Calculations on CoPt2Pd2 (I4mm, no. 107) with PBEsol+DMFT yield a largest lasting magnetic moment of any d shell in the paramagnetic regime of 1.657 μB, a max. instantaneous d moment of 1.947 μB and a quasiparticle mass renormalisation of 2.815.
Calculations on TiRh2Al3 (P4/mmm, no. 123) (+1.5% biaxial strain in the (001) plane) with HISS yield a mean atomic volume of 14 Å³ per atom.